{"compound": "Mg2Si2P3As", "space_group": "C2, No. 5", "system": "Bi at the As position, 1 out of 8", "method": "HSE", "ΔE_sub [eV]": 1.51}
{"compound": "RbNaZnS2", "space_group": "C2/c, No. 15", "system": "Ag at the Zn position, 1 out of 6", "method": "r²SCAN", "ΔE_sub [eV]": 2.38}
{"compound": "Zr3CoSi3", "space_group": "C2/m, No. 12", "system": "Ta at the Zr position (7-fold site), 1 out of 18", "method": "MACE-MPA-0 (machine-learned potential)", "ΔE_sub [eV]": 1.02}
{"compound": "Pt4Cu3", "space_group": "R3, No. 146", "system": "Au at the Pt position (site 1 of 2), 1 out of 16", "method": "GGA-PBEsol", "ΔE_sub [eV]": 0.30}